Calculated properties

TlOF in Pmmn
functional: r2SCAN+rVV10
atomic volume: 13.8 Å³/atom

Au2CrO6 in Ccce
functional: r2SCAN+U
atomic volume: 13.9 Å³/atom

Be4SeTe3 in Pmn2_1, (100) surface plane
functional: r2SCAN
ionization potential (semilocal DFT): 5.39 eV
semi-local DFT electron affinity (EA): 2.66 eV

SiO2: α-quartz with 2 O and 2 H added, structure f2a9c1
functional: our DFT code (PBEsol)
E_rel (start = 0): 0.26 eV

Be3Li2N4Si in P-3m1
functional: r2SCAN
formation enthalpy: -1.19 eV atom⁻¹

Si, doped with 10^20.4 cm⁻³ Ga and 10^20 cm⁻³ Sn, grown at 1200 °C with 10^−3 bar of hydrogen
functional: VASP (PBEsol with hybrid band edges)
log10 hole carrier concentration (cm-3): 20.40
acceptor energy level: 0.0431 eV

Bi2CaCeO6 in P-1
functional: r2SCAN
net magnetic moment μ: 0.00 μB/atom

CuAu-ordered copper aluminum diselenide in P-4m2
functional: r2SCAN with spin-orbit coupling
r2SCAN overall share of conduction-band-edge spins along a single axis: 50 %
r2SCAN VBM valley splitting: 0.000 meV

NiPrSb in P6_3/mmc
functional: r2SCAN
remark: 4f moments left out
net magnetic moment μ: 0.00 μB/atom

actinium phosphide in Fm-3m
functional: r2SCAN+rVV10
formation enthalpy: -1.75 eV atom⁻¹

ZnSe–ZnTe alloy (50% ZnTe) doped with Li to 10^16 cm⁻³ and grown at 1000 °C at anion share 0.5
functional: VASP (PBEsol with hybrid band edges)
log10 hole carrier concentration (cm-3): 16.51
log10(compensating charge concentration [cm^-3]): 15.06
log10 concentration at the solubility limit (at./cm³): 20.95
dopant chemical potential relative to saturation: -1.19 eV

Cs2InAlO4 in I-4
functional: r2SCAN
volumetric mass density: 5.16 g/cm3
ΔE vs. competing phases: 26 meV per atom
atomisation energy per atom: 4.54 eV atom⁻¹